crystal	symmetry	case	functional	remark	result
cubic Ba6Sr2Pd	Fm-3m, cubic	neutral N in an interstitial position, 36-atom simulation cell	HSE06	doubtful	net μ_spin per cell 1 μB
rhombohedral LaFe2Si(11-20) surface	R-3m, rhombohedral	film thickness 4.0 Å	HSE06	-	DOS within ~0.2 eV of EF 0.345 states/eV per atom; spin polarisation in the vicinity of the Fermi level -49.82 %; largest on-site spin moment 2.982 μB
rhombohedral AgCu3Ni2Sn2(11-20) surface	R-3m, rhombohedral	film thickness 6.4 Å	HSE06	-	work function 4.56 eV
tetragonal ScZr12Al3	P4/mmm, tetragonal	neutral Zr vacancy (site 1 of 5), 32-atom simulation cell	r2SCAN	-	DOS within ~0.4 eV of EF 1.041 states/eV per atom
tetragonal Cs2ThI2Br4	I4/mmm, tetragonal	-	PBEsol	-	calculated band gap Eg 3.53 eV
tetragonal W2Ru6SiGe3	I4mm, tetragonal	-	r2SCAN	-	calculated band gap Eg 0.00 eV
hexagonal HfPo(11-20) surface	P63/mmc, hexagonal	film thickness 3.7 Å	PBEsol	-	work function 3.68 eV
orthorhombic Sc2Ag3Ga2	Cmmm, orthorhombic	-	MACE-MPA-0 (machine-learned potential)	-	bulk modulus B0 74 GPa